Simulation summary

HSE predicts that the bismuth(III) sulfide(0001) surface [R3̄m] (S-terminated, with Bi beneath, from the bulk band edges) has an electron affinity of 5.25 eV.
r²SCAN predicts that the Mn₃Ni₂RhP₃(0 1 0) surface [Amm2] (Mn-terminated, with P beneath) has a tensile surface stress averaged over directions of 0.9 N/m.
r²SCAN predicts that an isolated Cu solute atom in Co₂Al₉ [P2₁/c] (remark: it replaces Co; with a chemical potential of -1.56 eV for the replaced atom) has a heat of solution from its element of -0.35 eV.
HSE predicts that the Hᵢ–V_{Si} center in 4H-silicon carbide (remark: v_Si–H_i(+1) can rearrange into a lower defect; v_Si–H_i can rearrange into a lower defect; at or just beyond a band edge in HSE06) has a transition level above valence band (+1/0) of -0.03 eV and a transition level below conduction band (+1/0) of 3.17 eV.
HSE predicts that S on O's site next to interstitial H in monoclinic HfO2 [P21/c] (remark: S_O–H_i(+5) may not be converged; a level of S_O–H_i may be missing) has a net spin moment (charge +5) of 0 μB.
r²SCAN predicts that the V_{Ta}⁰ defect in Ti₇TaN₈ [Fm3̄m] (under tantalum-rich conditions) has a defect formation energy of 1.18 eV.
r2SCAN+rVV10 with HSE06 band edges predicts that Li on Be's site in alpha-BeI2 [Ibam] (remark: further charges may be stable) has a transition level above valence band (0/-1) of 1.27 eV and a transition level below conduction band (0/-1) of 3.51 eV.
PBE0 predicts that the V_{O}–F_{O} center in α-quartz silicon dioxide has a transition level above valence band (+1/0) of 5.40 eV and a transition level above valence band (0/-1) of 5.76 eV.
r2SCAN+rVV10 with HSE06 band edges predicts that Ag vacancy in AgAlSiSe4 [I-4] (in the growth that favours it most) (remark: further charges may be stable) has a formation energy with Fermi level in mid gap of -0.30 eV.
r2SCAN+rVV10 gives a configurationally random alloy of Ga₀.₅₁₁In₀.₄₈₉As [F4̄3m] a volume of 25.1 Å³ per atom.
r²SCAN predicts that the Cs₂NaC₆N₉(112̄0) surface [P6₃/m] (N-terminated, with half a layer of C₄N₄, half a layer of C₄N₄, N and N beneath, from the bulk band edges) has an ionization potential of 6.79 eV.
r2SCAN+rVV10 with HSE06 band edges predicts that the Sn_{Bi} defect in Ca₂Bi₂Se₅ [P3̄m1] has a transition level above valence band (+1/0) of 0.49 eV, a transition level below conduction band (+1/0) of 0.95 eV, a transition level above valence band (0/-1) of 0.64 eV and a transition level below conduction band (0/-1) of 0.80 eV.
r²SCAN gives BaTi2O5 [Pnma] a nearest neighbours (Ti–O) of 1.74 Å and a nearest neighbours (Ba–O) of 2.73 Å.
HSE gives the S_{O} defect in Y₄Si₂O₇S₃ [I4₁/amd] (8e Wyckoff site, (x, y, z) = (0, 0.25, 0.15)) a transition level above valence band (0/-2) of 3.42 eV and a transition level below conduction band (0/-2) of 0.12 eV.
HSE predicts that the Zn_{Ga}–N_{As} center in zinc blende gallium(III) arsenide [F4̄3m] (remark: shallow levels aren't counted) has an only stable charge of -1 e.
HSE predicts that the Sr₂PtIrO₆(1 1 0) surface [C2/m] (Pt-terminated, with O beneath, from the bulk band edges) has an electron affinity of 3.97 eV.
r2SCAN with HSE06 band edges predicts that the Cl_{O} defect in potassium tetrathionate [Cc] (lattice site 4a (0.12 0.06 0.44), growth environment most favourable for its incorporation) has a formation energy with Fermi level in mid gap of 1.48 eV.
r²SCAN gives the La₄Ge₃(1 1 0) surface [I4̄3d] (LaGe-terminated, with 2 La beneath) a work function of 2.77 eV.
HSE gives the CdI2-type titanium dichloride(112̄2) surface (terminated by half a layer of Cl, with Ti, 2 Cl and Ti beneath, from the bulk band edges) an ionization potential of 5.17 eV.
r2SCAN+rVV10 with HSE06 band edges gives the Sn_{Zr} defect in ZrSnS₃ [Pnma] (at the allowed chemical potentials that minimize its formation energy) a formation energy with Fermi level at valence band top (charge +2) of 1.20 eV, a formation energy with Fermi level at valence band top (charge 0) of 0.33 eV, a formation energy with Fermi level at valence band top (charge -1) of 1.56 eV and a formation energy with Fermi level at valence band top (charge -2) of 2.88 eV.
r²SCAN gives the (110) surface of Y2MgSi2 [P4/mbm] (ending in half a plane of Mg over Y) a surface energy of 1.46 J/m².
r²SCAN gives the Ga₃AlN₄(0 0 1) surface [Cm] (Ga-terminated, with N beneath and, on the other side, Ga-terminated, with N, N and Al beneath) a mean surface energy of 2.93 J/m² and a mean tensile surface stress averaged over directions of -0.2 N/m.
r²SCAN gives the La₂Rh₆B(1 1 1) surface [Fm3̄m] (LaRh₃-terminated, with B beneath) a work function of 3.65 eV.
r2SCAN with HSE06 band edges predicts that Ge vacancy in SrGeTeO6 [P312] has a unpaired electrons (charge -4) of 0.00.
HSE gives the Mg_{Cu} defect in sinnerite (Cu₆As₄S₉) (1a (0.85, 0.94, 0.61)) a transition level above valence band (+1/-1) of 0.54 eV and a transition level below conduction band (+1/-1) of 0.57 eV.
r2SCAN with HSE06 band edges predicts that Si on Cu's site in Cu2CdSiSe4 [Pmn21] (remark: further charges may be stable) has a unpaired electrons (charge +3) of 0.00, a unpaired electrons (charge +1) of 0.00 and a unpaired electrons (charge 0) of 1.
r²SCAN gives the (001) surface of EuCuOSe [P4/nmm] (ending in half a plane of Se over 2 Cu and, on the other side, ending in half a plane of Se over Eu) a mean surface energy of 0.82 J/m² and a mean tensile surface stress averaged over directions of -0.7 N/m.
r²SCAN predicts that the Ge₃SiO₈(202̄1) surface [P3₂21] (O-terminated, with 3 O beneath) has an outer atoms move out from slab middle (O) of -0.43 Å.
r2SCAN+rVV10 with HSE06 band edges gives Li on Zn's site in Zn4TeSe3 [R3m] (site 3a at 0 0 0.75, in the growth that favours it most) a formation energy with Fermi level in mid gap of -0.20 eV.
HSE gives the lead(II) sulfide(1 3 1) surface [Cmcm] (Pb-terminated, with S beneath, from the bulk band edges) an ionization potential of 5.07 eV. In the lab, PbS (Fm-3m) shows an ionisation energy of 5 eV (photoemission threshold).
r2SCAN+U gives the (11-1) surface of Ni3Mo2O8(TeO3) [C2/m] (ending in O over NiO, O and NiO2, from the bulk band edges) an electron affinity of 3.97 eV.
r2SCAN with HSE06 band edges gives the N_{O} defect in double perovskite Ba₂YSbO₆ a transition level above valence band (+1/0) of 1.32 eV, a transition level below conduction band (+1/0) of 4.40 eV, a transition level above valence band (0/-1) of 2.24 eV and a transition level below conduction band (0/-1) of 3.49 eV.